Calculated properties

| compound | symmetry | functional | result |
|---|---|---|---|
| Li2NiCoF6 | R3 | HSE06 hybrid DFT | calculated smallest direct gap 5.20 eV |
| Sc3ZrCo | C2/m | r2SCAN meta-GGA | Co local moment 1.33 μB |
| AcRu2Si2 | I4/mmm | r2SCAN meta-GGA | electric field gradient Vzz at Ac -45.2 ×10²¹ V/m²; electric field gradient asymmetry η at the actinium nucleus 0.00; electric field gradient Vzz at Ru 5.49 ×10²¹ V/m²; electric field gradient asymmetry η at the ruthenium nucleus 0.00; unsigned quadrupole coupling constant (QCC) of Ru 61.1 MHz; highest Ru NQR frequency 18.3 MHz |
| CrMn2Pt | I4/mmm | r2SCAN + spin-orbit coupling | MAE density 8.20 MJ/m³; magnetic anisotropy energy (MAE) 1.0 meV per magnetic atom; anisotropy field 23 T; magnetic hardness parameter 3.60; BH_max limit 159 kJ/m³; magnetic polarization J (spin only) 0.89 T |
| FeRh5Zn4 | P4/mmm | r2SCAN meta-GGA | maximum ρλ over the transport axes 21.3 ×10⁻¹⁶ Ω m²; spin polarization of the current 18 % |
| Ce2Ni5Zn2 | R-3m | r2SCAN meta-GGA | magnetization M 0.12 μB/atom |
| In2SeS | R3m | r2SCAN+rVV10 | energy above hull (E_hull) 105 meV per atom; cohesive energy 3.34 eV/atom; volumetric mass density 5.70 g/cm³ |
| AgSc5Se8 | F-43m | r2SCAN+rVV10 | shortest Sc–Se distance 2.57 Å; shortest Ag–Se distance 2.59 Å |